Calculated properties

β-Si3N4(0001) with surface densities of 6.0 nm⁻² for NH2 and 6.0 nm⁻² for NH, band of the wag of NH2 bonded to Hf (mixed with the torsion of NH2 bonded to Hf; 3 modes per cell) at the reacting site after the step N-HfCl(NH2)2* + NH3 → N-Hf(NH2)3* + HCl (earlier: HfCl4 binds at N-H and loses Cl as HCl, then NH3 replaces the grafted group's Cl with NH2, releasing HCl (twice)), 1.5 nm² cell by r2SCAN+rVV10 (remark: not checked against measurements; the product may have lower forms; less sure, as it couples to atoms that were held) → infrared intensity (per cell, field normal to the surface) 25 km/mol
Al(CH3)2Cl on θ-CuAl2(101), Al/Cu termination by optB88-vdW//rev-vdW-DF2 (remark: the same calculation in rev-vdW-DF2 missed its lab check) → adsorption energy (negative if bound) -1.30 eV, formation energy (against Al(s), CH4(g), HCl(g) and H2(g)) -1.37 eV
Si–N bond cleavage by aqueous HF2⁻ in the silicon nitride cluster model Si(OH)3-NH2, no further explicit waters, etchant at 1 mol/L, associative path by ωB97M-V/SMD//B3LYP-D4 (remark: this method missed its lab check; with so few waters the barrier may be far off; ωB97M-V's Si-N barriers are far below those from measured etch rates) → gas-phase electronic part of the Gibbs energy barrier at 25 °C 37.5 kJ/mol, continuum solvation part of the Gibbs energy barrier at 25 °C 1.0 kJ/mol, zero-point part of the Gibbs energy barrier at 25 °C 6.3 kJ/mol, thermal enthalpy part of the Gibbs energy barrier at 25 °C -1.4 kJ/mol, entropic (-TΔS) part of the Gibbs energy barrier at 25 °C 5.0 kJ/mol
Ta in Im-3m, Co migration by the vacancy mechanism, path: the lowest for long-range travel, on Ta's site, paired with a vacancy of Ta by DFT (PBEsol) (remark: this method missed its lab check) → migration volume (positive if pressure raises the barrier) 2.6 Å³, slope of the migration barrier with tensile biaxial strain in the (110) plane (minimum over orientations) -50 meV/%, slope of the migration barrier with tensile biaxial strain in the (110) plane (maximum over orientations) -14 meV/%, slope of the migration barrier with tensile strain under uniaxial stress along [100] -9 meV/%
an O vacancy with added 2 F near the interface of monoclinic HfO2(001) on amorphous SiO2, 2.0 Å into the amorphous SiO2 from interface 1 by DFT (r2SCAN) (remark: one site in one model; a nearby site is lower; a lower state of another sort isn't counted; not checked against measurements) → binding energy (positive if bound) relative to 2 separate atoms of interstitial F 4.7 Å into the amorphous SiO2 (Fermi level at the CBM of monoclinic HfO2) 2.26 eV
Si(SiH3)2(OH)-H + HF2⁻ + NH4⁺ (aq), Si-H bond cleavage (Si cluster), 3 further explicit waters, etchant at 1 mol/L, its parts already together, associative path by r2SCAN-D4/SMD//B3LYP-D4 (remark: this method missed its lab check) → Gibbs energy of the reactant complex relative to the separated reactants (25 °C) 18.9 kJ/mol, Gibbs energy of the first transition state relative to the separated reactants (Si-F forms and 2 H transfers, 25 °C) 55.6 kJ/mol, Gibbs energy of the intermediate relative to the separated reactants (adduct, 25 °C) 41.0 kJ/mol, Gibbs energy of the second transition state relative to the separated reactants (Si-H breaks and H transfer, 25 °C) 48.6 kJ/mol, Gibbs energy of the product complex relative to the separated reactants (25 °C) -67.2 kJ/mol
baddeleyite (zirconium(IV) oxide), nearest-neighbor Sc_Zr–Ta_Zr pair, charge -1, spin 1/2, about C1 symmetry, nucleus: O with 1 Ta at 2.17 Å and 3 Zr at 2.17 to 2.28 Å, 2.17 Å from the atom with the most spin by hybrid DFT (HSE06) → principal ¹⁷O hyperfine value (smallest in size) 4.54 MHz, principal ¹⁷O hyperfine value (middle in size) -4.94 MHz, principal ¹⁷O hyperfine value (largest in size) 5.45 MHz, core-polarization part of the isotropic ¹⁷O hyperfine coupling 1.23 MHz
splitting of surface-bound CH3CH2I into surface-bound CH3CHI and one hydrogen adatom on rhodium (111) precovered with methylcyclopentadienyl at an areal density of 1.9 nm⁻², 1.57 nm² cell by harmonic transition-state theory on optB88-vdW//rev-vdW-DF2 (remark: the same calculation in rev-vdW-DF2 missed its lab check on clean surfaces' barriers; any barrier to entering the layer is left out; only an estimate, as no saddle converged; further bonds break past the saddle) → log10 of the reaction probability per collision from the gas (300 °C, if the layer doesn't block it) 0.0
AlN (aluminium nitride), Re_Al defect, charge -1, spin 5/2, about C3v symmetry, nucleus: N with 3 Al at 1.84 to 1.85 Å and 1 Re at 2.15 Å, 2.15 Å from the atom with the most spin, mean of 3 alike by DD-PBE0 on HSE06 geometries → isotropic ¹⁴N hyperfine coupling a 2.12 MHz, axial ¹⁴N hyperfine coupling b (A∥ = a + 2b) -0.19 MHz, quadrupole coupling eQVzz/h of ¹⁴N 0.66 MHz, net spin on the atom (in its Voronoi cell) 0.204 electrons
Ti5Si3(0001), Si/Ti-terminated: cyclo[CH(SiI2)CHCHCHCH]* → cyclo[CH(SiI)CHCHCHCH]* + I* by harmonic transition-state theory on optB88-vdW//rev-vdW-DF2 (remark: the same calculation in rev-vdW-DF2 missed its lab check on barriers; the surface itself rearranges; the program warned about an electronic state) → log10 of the forward rate constant in s⁻¹ (200 °C) 6.7, log10 of the forward rate constant in s⁻¹ (300 °C) 7.7, log10 of the forward rate constant in s⁻¹ (400 °C) 8.5
H-Si(110) surface with each top Si atom singly terminated, etch step (*Si)(*SiH)2Si• + CH2F2(g) → (*Si)(*SiH)2SiF + CH2F(g) (the dangling bond taking F from CH2F2), 1.25 nm² cell by HSE06-D3(BJ)//r2SCAN+rVV10 with a ωB97M-V cluster correction (remark: r2SCAN+rVV10 missed its lab check on barriers; semilocal DFT tends to lower or remove radicals' barriers) → activation barrier (from the adsorbed state) 1.24 eV, transition-state energy (relative to the separated reactants) 1.11 eV, reverse barrier (from the adsorbed products) 1.83 eV, overall barrier (largest rise from any state to a later one, desorption included) 1.24 eV
reaction Hf(cyclo[C(CH2)CHCHCHCH])(MeCp)* → Hf(MeCp)* + cyclo[C(CH2)CHCHCHCH]* on Si-terminated HfSi(210) (axes b < c < a) by optB88-vdW//rev-vdW-DF2 (remark: this method puts whole depositions too far uphill; an adsorbate's ring lies on the surface, and has nearly left its metal) → reaction energy (each species adsorbed separately) 0.39 eV